Task: estimate the PET-OMat-S (machine-learned potential) result for NbSi4C5 in R3m (remark: without LO-TO splitting).
Answer: highest Γ-point phonon frequency 843 cm⁻¹

Task: estimate the PBEsol result for ordered In₀.₅Al₀.₅Sb in P3m1, trigonal (uniaxial [112̄0] strain of +0.75%) (remark: without LO-TO splitting).
Answer: highest Γ-point phonon frequency 304 cm⁻¹